Simulation summary

Co4AsP3Te4 (Cm)
functional: DFT (PBEsol)
energy of formation: -0.35 eV per atom

La3AgO6 (P2/m)
functional: SevenNet-0+D3(BJ) (machine-learned potential)
energy of formation: -2.72 eV per atom